First-principles data

Pb2ZrTiO6 [Pmm2, No. 25], O-site N (next to 2 Zr), with 16.7% nitrogen by DFT (PBE) (remark: doubtful) -> maximum local spin moment 0.244 μB
MnSe [C2/m], under +2% of biaxial strain in the (11-20) plane by HSE06 hybrid DFT -> maximum local spin moment 4.408 μB
NiO [R-3m, No. 166] by DFT (PBE) -> maximum local spin moment 1.405 μB [expt.: ordered moment 2 μB (rhombohedral, for Ni, neutron diffraction)]
C, N substitutional in a sheet, 3.12% N-doped, at an in-plane biaxial strain of +1.5% by HSE06 hybrid DFT -> maximum local spin moment 0.145 μB